DFT results

Crystal & Symmetry & System & Method & Remark & Result \\
\hline
zinc-blende GaP & F-43m & Cd on Ga's site next to interstitial H, charge -1, spin 1/2, about C3v symmetry, nucleus: Ga with 4 P at 2.35 to 2.37 Å and 1 H at 2.57 Å, 2.57 Å from the atom with the most spin, mean of 3 alike & r2SCAN on HSE06 geometries & this charge is never the stable one & net spin on the atom (in its Voronoi cell) 0.048 electrons \\
the gas-phase ion-pair formation e⁻ + WCl5(OSiMe3) → WCl4(OSiMe3)⁺ + Cl⁻ + e⁻ & - & - & ωB97M-V//ωB97X-D3(BJ) & not checked against measurements & thermochemical threshold energy at 0 K 6.40 eV \\
the reaction Ti(cyclo[CCHCHCHCH])(Cp)* → Ti(Cp)* + cyclo[CCHCHCHCH]* on Si/Ti-terminated C54-TiSi2(131) (axes a < b < c) & - & - & harmonic transition-state theory on optB88-vdW//rev-vdW-DF2 & the same calculation in rev-vdW-DF2 missed its lab check on barriers; an adsorbate's ring lies on the surface, and has nearly left its metal; the saddle has no imaginary mode on a rigid slab & log10 of the forward rate constant in s⁻¹ (200 °C) 6.1; log10 of the forward rate constant in s⁻¹ (300 °C) 7.3; log10 of the forward rate constant in s⁻¹ (400 °C) 8.1 \\
a-SiO$_{2}$ with 4.1 surface OH sites per nm² & - & band of the antisymmetric Si-C stretch of CH3 bonded to Si (mixed with the rock of CH3 bonded to Si; skeletal bend at Si bonded to two C, N and O; one mode per cell) at the reacting site after the step O-H* + SiMe3(NEt2) → O-SiMe2(NEt2)* + CH4, in-plane cell area of 1.5 nm² & r2SCAN+rVV10 & such values missed their lab check in r2SCAN+rVV10; one small patch, and a learned potential made the glass; the product may have lower forms & harmonic wavenumber 799 cm-1; harmonic wavenumber with D in place of H 719 cm-1 \\
O vacancy with added H near the SiO$_{2}$/Si(001) interface & - & depth in a-SiO$_{2}$ = 1.1 Å, relative to interface 1 & HISS & one site in one model; not checked against measurements & binding energy (positive if bound) relative to a free H atom (charge +1 before and after) 4.24 eV; binding energy (positive if bound) relative to a free H atom (charge 0 before and after) 0.91 eV; binding energy (positive if bound) relative to a free H atom (Fermi level at the VBM of Si) 2.46 eV; binding energy (positive if bound) relative to a free H atom (Fermi level at mid-gap of Si) 1.76 eV; binding energy (positive if bound) relative to a free H atom (Fermi level at the CBM of Si) 1.05 eV \\
an O vacancy near the interface of amorphous Al2O3 on amorphous SiO2 & - & 0.5 Å into the amorphous SiO2 from interface 1 & HSE & one site in one model; shallow levels aren't counted; a lower state of another sort isn't counted & stable charge with the Fermi level at the VBM of amorphous Al2O3 2 e; stable charge with the Fermi level at the CBM of amorphous Al2O3 0.00 e \\
InGaZnO$_{4}$ (amorphous, low density, 4.75 g/cm³) & - & O atom (bonded to 1 Ga and 3 Zn; to 1 Ga and 2 Zn without the defect; 3.58 Å from the defect) at interstitial H (charge -1; as a hydroxyl; nearest metals Zn at 2.6 Å, Zn at 2.7 Å, In at 3.0 Å, Ga at 3.5 Å and In at 3.8 Å) & HSE06 on r2SCAN geometries & such values missed their lab check; a learned potential made the glass; the structure isn't a minimum in HSE06; metals trap two of the electrons, and in HSE06 such forms are almost never as stable as charge +1; includes a lasting rearrangement of the glass & quadrupole coupling C_Q of ¹⁷O -3.59 MHz \\
WOF$_{4}$* → WF$_{4}$* + O* on Cl-precovered, Si-terminated tetragonal WSi$_{2}$(112) (6.4 Cl/nm²) & - & in-plane cell area 1.24 nm² & rev-vdW-DF2 & this method missed its lab check on clean surfaces' barriers; the layer has a lower arrangement that the search missed; the saddle has no imaginary mode on a rigid slab; the surface itself rearranges; may include a further rebuilding of the surface; it binds differently on the clean surface; the clean surface's value is doubtful & energy of the transition state less that on the clean surface, both relative to the gas 0.52 eV \\